Calculations on Al2HfSc (Cmmm) with r²SCAN yield an average volume of scandium atoms by Bader partitioning of 12.4 Å3, an average volume of hafnium atoms by Bader partitioning of 18.8 Å3 and an average volume of aluminum atoms by Bader partitioning of 22.2 Å3.

Calculations on H6Li2NiPd (Fm-3m) with r²SCAN yield an average volume of lithium atoms by Bader partitioning of 3.6 Å3, an average volume of nickel atoms by Bader partitioning of 12.7 Å3, an average volume of palladium atoms by Bader partitioning of 19.0 Å3 and an average volume of hydrogen atoms by Bader partitioning of 6.0 Å3.

Calculations on Ca2In2La2N (I41/amd) with r²SCAN yield an average volume of calcium atoms by Bader partitioning of 15.6 Å3, an average volume of lanthanum atoms by Bader partitioning of 25.2 Å3, an average volume of indium atoms by Bader partitioning of 43.0 Å3 and an average volume of nitrogen atoms by Bader partitioning of 16.5 Å3.

With r²SCAN, we obtain for Cs2F6RbRu (Fm-3m) an average volume of cesium atoms by Bader partitioning of 35.8 Å3, an average volume of rubidium atoms by Bader partitioning of 23.1 Å3, an average volume of ruthenium atoms by Bader partitioning of 12.1 Å3 and an average volume of fluorine atoms by Bader partitioning of 15.6 Å3.

With r²SCAN+rVV10, we obtain for CaCl2H (C2/m) an average volume of calcium atoms by Bader partitioning of 13.2 Å3, an average volume of hydrogen atoms by Bader partitioning of 7.3 Å3 and an average volume of chlorine atoms by Bader partitioning of 34.5 Å3.

Calculations on Au4InZn (Imma) with r²SCAN yield an average volume of gold atoms by Bader partitioning of 19.9 Å3, an average volume of zinc atoms by Bader partitioning of 11.8 Å3 and an average volume of indium atoms by Bader partitioning of 16.9 Å3.

With r²SCAN, we obtain for AuBa2Pd (P4/mmm) an average volume of barium atoms by Bader partitioning of 26.8 Å3, an average volume of palladium atoms by Bader partitioning of 33.2 Å3 and an average volume of gold atoms by Bader partitioning of 34.2 Å3.

Calculations on CoMnSi2 (P21) with r²SCAN yield an average volume of manganese atoms by Bader partitioning of 10.3 Å3, an average volume of cobalt atoms by Bader partitioning of 11.2 Å3 and an average volume of silicon atoms by Bader partitioning of 11.4 Å3.

With r²SCAN, we obtain for CaRh2Zn2 (P4/mbm) an average volume of calcium atoms by Bader partitioning of 12.5 Å3, an average volume of rhodium atoms by Bader partitioning of 20.7 Å3 and an average volume of zinc atoms by Bader partitioning of 12.7 Å3.

With r²SCAN+rVV10, we obtain for C10H8N4O3S (P21) an average volume of carbon atoms by Bader partitioning of 9.5 Å3, an average volume of hydrogen atoms by Bader partitioning of 5.6 Å3, an average volume of oxygen atoms by Bader partitioning of 18.3 Å3, an average volume of nitrogen atoms by Bader partitioning of 14.2 Å3 and an average volume of sulfur atoms by Bader partitioning of 6.8 Å3.

With r²SCAN, we obtain for Y6Pd13Al4 (Im-3m) an average volume of yttrium atoms by Bader partitioning of 15.2 Å3, an average volume of palladium atoms by Bader partitioning of 22.7 Å3 and an average volume of aluminum atoms by Bader partitioning of 10.0 Å3.

Calculations on Ge4Ir3La2Mg (P-4m2) with r²SCAN yield an average volume of lanthanum atoms by Bader partitioning of 21.1 Å3, an average volume of magnesium atoms by Bader partitioning of 6.0 Å3, an average volume of iridium atoms by Bader partitioning of 24.4 Å3 and an average volume of germanium atoms by Bader partitioning of 18.3 Å3.